| crystal | space group | theory | remark | elastic Debye temperature [K] |
|---|---|---|---|---|
| Al3BAs4 | Cm | GFN1-xTB (tight binding) | - | 306.5 |
| AlAgSTe | I2<sub>1</sub>2<sub>1</sub>2<sub>1</sub> | PET-OMat-S (machine-learned potential) | - | 204.9 |
| NbCuO<sub>3</sub> | P-1 | PBEsol | - | 330.6 |
| Nb2Co2SiGe | P-4m2 | MACE-MPA-0 (machine-learned potential) | - | 449.3 |
| ordered Mg<sub>4</sub>AuCu<sub>2</sub>Al<sub>0.5</sub>Ga<sub>0.5</sub> | P2/m | PET-OMat-S (machine-learned potential) | - | 255.2 |
| Pd<sub>3</sub>Sb<sub>2</sub> | Ibam | PBEsol | - | 227.7 |
| SnPb3TeSSe2 | C2/m | SevenNet-0 (machine-learned potential) | - | 166.5 |
| IrRuZrSc | Imm2 | r2SCAN | - | 374.5 |
| ordered Zn<sub>0.5</sub>Hg<sub>0.5</sub>Se | Cm | SevenNet-0+D3(BJ) (machine-learned potential) | - | 156.9 |
| AgPd<sub>4</sub>O<sub>8</sub> | C2/m | PBEsol | - | 230.2 |
| ZrMgLi<sub>2</sub>Se<sub>4</sub> | P2/m | r2SCAN | - | 315.3 |
| GaAlMgSe<sub>2</sub>Te<sub>2</sub> | C2 | HSE06 | - | 222.9 |
| BiGdO<sub>4</sub> | P2<sub>1</sub>/c | r2SCAN | - | 362.1 |
| ordered FrBr<sub>0.2</sub>Cl<sub>0.2</sub>I<sub>0.6</sub> | Cm | PET-MAD-S 1.6 (machine-learned potential) | - | 78.38 |
| CuSrO<sub>4</sub> | P-1 | SevenNet-0 (machine-learned potential) | - | 266.3 |
| Au<sub>2</sub>La<sub>3</sub> | Fmmm | PBEsol | - | 160.2 |
| Cr<sub>3</sub>V | Cmcm | PBEsol | - | 566.2 |
| Cu<sub>2</sub>Y<sub>2</sub>O<sub>5</sub> | C2/m | PBEsol | - | 461.0 |
| Au<sub>12</sub>MoCr<sub>2</sub> | I4/m | PET-OMat-S (machine-learned potential) | - | 188.8 |
| Ti<sub>2</sub>ScCaBa<sub>2</sub>O<sub>9</sub> | P-3m1 | PBEsol | - | 584.5 |
| CoNb<sub>2</sub>Si<sub>2</sub> | Immm | r2SCAN | - | 605.1 |
| MoTaSi | Ima2 | PBEsol | - | 436.7 |
| CrMn<sub>2</sub>CGe | I4/mcm | PBEsol | doubtful | 581.5 |
| Ra2SrPo3 | P-3m1 | r2SCAN | - | 139.2 |
| Li2HgSnS3Te | Cm | PBEsol | - | 199.8 |
| Lu<sub>2</sub>Ba<sub>3</sub>O<sub>6</sub> | I4/mmm | PBEsol | - | 302.5 |
| Y<sub>6</sub>N<sub>5</sub>F | C2/m | PBEsol | - | 575.9 |
| CoCrMn<sub>7</sub> | Fmm2 | MACE-MPA-0 (machine-learned potential) | - | 377.3 |
| In<sub>3</sub>ScY<sub>2</sub>Se<sub>6</sub> | C2/m | PBEsol | - | 242.4 |
| ordered CsKTe<sub>0.75</sub>Se<sub>0.25</sub> | I4mm | r2SCAN | - | 117.2 |
| Cu<sub>2</sub>Pd<sub>3</sub> | I4/mmm | r2SCAN | - | 302.5 |
| BaCaO2 | P4/mmm | r2SCAN | - | 402.4 |